DFT results

## double perovskite Cs₂NaSbCl₆ in Fm3̄m, no. 225
r2SCAN results
computed widest gap near the Fermi level: 3.386 eV
computed gap between filled and empty levels: 3.386 eV

## Cu₂SnCl₆, two-dimensional crystal
vdW-DF2 results
electron affinity: 5.61 eV

## Ag₃Al₇, thin film exposing the (110) face, film thickness ~12 Å, {551}-oriented with respect to the parent cubic axes, Co in place of the outermost Al
PBEsol results
computed band gap: 0.00 eV

## Hf₃Sn₂S₃Se₇ in P3m1, no. 156, neutral vacant Se site (site 5 of 7), 45-atom supercell
r2SCAN+D3(BJ) results
mean outward shift of the defect site's first shell of neighbours: 0.045 Å
largest shift of a host atom: 0.562 Å

## Mg₃In₂Ge₃N₈ in P4̄, no. 81, Zn substituting for Mg (site 1 of 2), 1 out of 6
r2SCAN results
computed widest gap near the Fermi level: 1.761 eV
computed gap between filled and empty levels: 1.761 eV

## Y₃Rh₃In₂ in P6₃/mcm, no. 193, neutral vacant Y site, 32 atoms per supercell, pure elements as reference
optB88-vdW results
remark: doubtful: it includes the strain energy of another functional's geometry
formation energy: 3.20 eV

## CrTiZrN₃ in I4mm, no. 107, neutral Cr antisite on the Zr site, 30 atoms per supercell, pure elements as reference
LDA results
remark: doubtful: it includes the strain energy of another functional's geometry
formation energy: 3.53 eV

## V3S4 in P63/m, Br substituting for S (4-fold site), 6.25% Br
HSE06 results
density of states within about 0.4 eV of the Fermi level: 0.175 states/eV per atom

## 3R-indium monoselenide, Ta substituting for In (site 2 of 2), 1 out of 14
rev-vdW-DF2 results
computed gap between filled and empty levels: 0.000 eV

## Y₂ZrRh₃(101̄0) slab in P3̄m1, no. 164, film thickness 12.2 Å
HSE06 results
computed band gap: 0.00 eV

## RbLiCdS2 in C2/m, (010) surface, 6.3 Å film
HSE06 results
ionization potential: 4.92 eV

## K2CdGeS4 in I-42m
PET-OMat-S (machine-learned potential) results
volume: 25.8 Å³/atom

## Ir₄Pt₄Cu₃Ni₃ in P1, no. 1
r2SCAN results
mean distance from Ni to its 12 nearest neighbours: 2.649 Å

## MgZn₆O₇ in Cm, no. 8, neutral vacant Zn site (site 4 of 6), 28 atoms per supercell, pure elements as reference
r2SCAN results
formation energy: 6.11 eV

## Cu2HgSiS4 in Pmn21, Pt substituting for Hg, 1 in 4
r2SCAN+D3(BJ)-ATM+SOC results
remark: doubtful: it includes the strain energy of another functional's geometry
substitution energy: 1.24 eV

## AlB₇Sb₈ in Imm2, no. 44
HSE06 results
hole mass (harmonic mean over directions): 0.253 m_e
energy of mixing from AlSb and BSb in the P42/mnm structure: 111.0 meV/atom